Relaxed structures from a DFT study of the aqueous half-reaction [WO2F(OH)2(H2O)]⁻ + e⁻ ⇌ [WOF(OH)4]²⁻

They can include metastable forms and fragments. Learned potentials proposed many of the starting structures.

A dissolved species (1 F, 4 H, 5 O and 1 W atoms, charge -2, doublet), relaxed in B3LYP-D4 in a continuum of water:
11
pbc="F F F"
W 0.149 -0.344 0.035
F -0.673 1.333 -0.913
O 1.233 -0.631 -1.639
O -1.34 -1.328 -0.944
O -1.16 0.322 1.494
O 0.674 -1.677 1.048
O 1.583 0.988 0.597
H 2.064 -0.133 -1.65
H -2.207 -1.212 -0.527
H -1.62 1.113 1.178
H 1.299 1.569 1.319

A dissolved species (1 F, 2 H, 4 O and 1 W atoms, charge -2, doublet), relaxed in B3LYP-D4 in a continuum of water:
8
pbc="F F F"
W -0.385 0.077 0.317
F -2.163 -0.828 0.847
O -0.168 -1.456 -0.959
O 1.401 0.683 -0.437
O -1.295 1.53 -0.233
O 0.211 -0.116 2.004
H 1.746 1.507 -0.061
H 0.652 -1.398 -1.476

A dissolved species (1 F, 4 H, 5 O and 1 W atoms, charge -2, doublet), relaxed in B3LYP-D4 in a continuum of water:
11
pbc="F F F"
W -0.158 0.124 0.263
F 0.529 0.653 -1.654
O 0.632 1.919 0.79
O 1.705 -0.676 0.426
O -0.873 -1.504 -0.725
O -0.721 -0.354 1.862
O -1.823 1.137 -0.309
H 1.582 1.883 0.975
H 1.802 -1.565 0.054
H -0.234 -2.222 -0.847
H -2.44 0.606 -0.834

A dissolved species with 12 outer waters (1 F, 28 H, 17 O and 1 W atoms, charge -2, doublet), relaxed in B3LYP-D4 in a continuum of water:
47
pbc="F F F"
W 0.356 0.16 0.648
F -0.72 1.55 -0.615
O 1.683 0.056 -0.84
O -0.74 -1.179 -0.428
O -1.281 0.582 1.845
O 1.055 -0.963 1.787
O 1.231 1.874 1.273
H 2.492 0.605 -0.775
H -1.588 -1.397 0.005
H -1.581 1.508 1.795
H 0.716 2.352 1.941
O -1.052 -0.056 4.42
H -1.129 0.213 3.458
H -1.673 0.519 4.891
O -1.896 3.33 0.955
H -1.494 2.763 0.255
H -2.826 3.42 0.702
O -1.502 -0.732 -2.966
H -2.083 0.043 -2.957
H -1.247 -0.873 -2.011
O -0.197 -3.454 2.293
H -0.771 -3.225 3.058
H 0.259 -2.613 2.081
O -3.106 -1.288 1.265
H -3.856 -0.884 0.805
H -2.524 -0.524 1.532
O 2.166 3.564 -0.631
H 1.782 2.997 0.091
H 1.613 3.354 -1.416
O -1.801 -2.676 4.463
H -1.463 -3.057 5.287
H -1.547 -1.718 4.501
O 1.917 -2.657 -3.669
H 1.665 -1.699 -3.681
H 1.452 -3.046 -4.424
O 0.66 -3.412 -1.227
H 1.079 -3.156 -2.076
H 0.155 -2.612 -0.94
O 0.425 2.711 -2.702
H -0.074 2.299 -1.956
H 0.799 1.932 -3.161
O 1.135 -0.028 -3.443
H 0.17 -0.228 -3.425
H 1.368 -0.009 -2.471
O 4.076 1.633 -0.884
H 4.404 1.587 -1.794
H 3.491 2.433 -0.86

A dissolved species with 12 outer waters (1 F, 28 H, 17 O and 1 W atoms, charge -2, doublet), relaxed in B3LYP-D4 in a continuum of water:
47
pbc="F F F"
W 0.554 -0.121 -0.547
F -0.032 1.795 -1.308
O 2.104 0.125 -1.803
O -0.529 -0.776 -2.111
O -1.193 0.094 0.494
O 1.011 -1.663 0.149
O 1.498 1.07 0.823
H 2.85 0.637 -1.434
H -0.049 -0.844 -2.951
H -1.99 0.125 -0.057
H 1 1.86 1.126
O 1.848 0.178 -4.451
H 2.69 0.44 -4.852
H 2.021 0.149 -3.466
O -1.896 -2.198 1.881
H -1.49 -2.919 1.351
H -1.602 -1.378 1.415
O -0.047 2.213 -3.988
H 0.61 1.544 -4.281
H -0.075 2.085 -3.015
O -1.154 1.036 3.063
H -0.293 0.661 3.344
H -1.251 0.706 2.135
O -1.515 3.699 -0.273
H -1.341 4.509 -0.776
H -0.985 2.995 -0.723
O 0.089 3.29 1.968
H -0.421 2.605 2.457
H -0.503 3.548 1.225
O 1.515 0.075 3.333
H 2.151 0.584 3.858
H 1.604 0.42 2.401
O 1.861 -2.612 2.637
H 1.58 -2.42 1.717
H 1.806 -1.723 3.051
O -0.616 -3.936 0.06
H -1.234 -3.657 -0.657
H 0.069 -3.233 0.049
O 3.921 1.681 -0.108
H 3.923 2.613 -0.371
H 3.031 1.537 0.323
O -4.563 -2.325 1.25
H -3.607 -2.277 1.506
H -5.045 -2.177 2.077
O -2.283 -2.782 -1.836
H -2.363 -3.213 -2.7
H -1.657 -2.019 -1.984
